Computed values

Q: What does optB88-vdW//r²SCAN+rVV10 give for the reaction [C2H5O]* + Hf(MeCp)2Me(OMe) → Me* + [C2H5O]Hf(MeCp)2(OMe) (Hf(MeCp)2Me(OMe) = methoxo(methyl)bis(methylcyclopentadienyl)hafnium) at a full inhibitor layer of ethanol (bound by EtOH + OH* → C2H5O* + H2O; 5.9 per nm²) on amorphous HfO2 with 6.7 OH/nm² (simulation cell cross-section 1.19 nm²) (remark: not checked against measurements; a higher saddle may lie on the way; one patch of a glass that a learned potential made)?
A: The transition-state energy (relative to the separated reactants) is 2.46 eV and the activation barrier (from the adsorbed state) is 3.60 eV.